First-principles data

Formula & Space group & System & Theory & Remark & Result \\
\hline
polar orthorhombic (Pca21) HfO2 with La on 6.25% of the cation sites and Ta on 6.25% of the cation sites & - & (001) film at -2% biaxial strain, one quasi-random Hf28La2Ta2O64 cell, uniform polarization reversal with the polar and spacer layers swapping roles & r2SCAN & the same calculation in r2SCAN+rVV10 missed its lab check; real films switch at far lower fields & forward-switching intrinsic Ec, from the steepest gradient of the energy–polarization path 15.4 MV/cm; backward intrinsic coercive field (maximum-slope estimate from the switching path) 16.2 MV/cm \\
Cu & #225 & periodically ordered alloy containing 1 Ga_Cu per 16 Cu lattice sites, neutral Cu₁₅Ga cell of space group Im-3m, uniaxial tension along [110], other stress components relaxed & r2SCAN & - & true tensile stress σ at ε = 1% 1.39 GPa; true tensile stress σ at ε = 2.5% 2.97 GPa; true tensile stress σ at ε = 5% 4.60 GPa; true tensile stress σ at ε = 6.2% 4.92 GPa; true tensile stress σ at ε = 6.9% 4.96 GPa; true tensile stress σ at ε = 7.5% 4.93 GPa \\
otherwise H-terminated Ge(001)-(2×1) & - & reaction H* + Br* → HBr(g) (recombinative desorption) at the two atoms of one dimer (Ge-H and Sn-Br), surface cell area 2.56 nm² & RPBE//r²SCAN+rVV10 & not checked against measurements & reaction energy to the separated products 1.47 eV; reaction energy, final state = products on the surface before desorption 1.48 eV; desorption energy of the gaseous product -0.01 eV \\
alpha-Al₂O₃ & #167 & Ca_Al–Zr_Al pair, q = +1, S = 1/2, approximately C1 symmetry & PBEsol on HSE06 geometries & - & integrated spin density summed over all Al sites -0.01 electrons; integrated spin density summed over all Ca sites 0.02 electrons; integrated spin density summed over all O sites 0.99 electrons; integrated spin density summed over all Zr sites 0.00 electrons \\
HF* + O* → OH* + F* on Rh(100) & - & - & rev-vdW-DF2 & this method missed its lab check; a lower minimum lies just before the saddle; the saddle is mainly another motion than the bond's breaking; the top lies below the separated reactants or products & activation energy relative to the separately adsorbed reactants -0.04 eV \\
Ni_3/TiC(100) (clean surface) & - & most favorable lying-down configuration & r²SCAN+rVV10 & - & r_min(Ni-Ni) within the cluster 2.27 Å; minimum distance to surface C atoms 1.82 Å; total Bader charge of the cluster 0.05 e; sum of the Hirshfeld spin moments of the cluster atoms 2.3 μB; cluster–support adhesion energy, E_adh (gas-phase cluster fixed in the adsorbed geometry as reference, positive for binding) 7.23 eV \\
step (CH₃)₂NNH₂* → N(CH₃)₂* + NH₂* on the (110) surface of molybdenum precovered with 1.7 PhEt per nm² & - & 1.75 nm² cell, PhEt: ethylbenzene & optB88-vdW//rev-vdW-DF2 & the same calculation in rev-vdW-DF2 missed its lab check on clean surfaces' barriers; the search may have missed a lower arrangement of the layer; any barrier to entering the layer is left out & transition-state energy relative to the gas-phase reactant -1.02 eV \\
monoclinic ZrO2 & P21/c & Ni on Zr's site, charge +2, spin 1, about C1 symmetry, nucleus: Zr with 7 O at 2.03 to 2.38 Å, 2.38 Å from the atom with the most spin & HSE06 & hardly checked against measurements for such a metal; a lower, rearranged state exists; the isotropic part is numerically unsure by about 3 MHz; the isotropic part lacks core polarization & isotropic ⁹¹Zr HFCC 8.51 MHz \\
Cl-covered Ge(100) at 7.8 Cl atoms/nm², starting from the clean p(2×2) buckled-dimer surface & - & reaction HCl(g) → Cl(surface) + 1/2 H2(g), surface unit cell of 1.28 nm² & rev-vdW-DF2//r²SCAN+rVV10 & r2SCAN+rVV10 missed its lab check on metals; a rebuilt layer, which a real surface needn't reach & mean reaction energy between zero coverage and this coverage -0.90 eV \\
gas-phase oxidative addition TaHCp2 + HF → TaH2Cp2F & - & - & ωB97X-D3(BJ) & - & entropy change of the reaction at 298 K and 1 bar -159.2 J/(mol K); ΔZPE_rxn 10.6 kJ mol⁻¹ \\
Hf(NEtMe)4 adsorbed on α-cristobalite SiO2(101) with 4.9 F per nm² & - & coverage 0.61 × 10¹⁴ cm⁻², molecular state & HSE06-D3//r²SCAN+rVV10 & not checked against measurements & binding energy to the surface (negative if bound) -0.83 eV \\
the second transition state in the aqueous cleavage of the Si-O bond of SiF3-OSiH3 (a cluster model of SiO2) by F⁻ & - & 2 further explicit waters, etchant at 1 mol/L, associative path; at this point: Si-O forms & ωB97M-V/SMD//B3LYP-D4 & - & WBI of the Si–O bond to the leaving group 0.67; IAO charge on the central Si atom 2.02 e; intrinsic atomic orbital (IAO) charge of the departing oxygen -1.03 e; Wiberg index of the developing Si···O bond 0.08 \\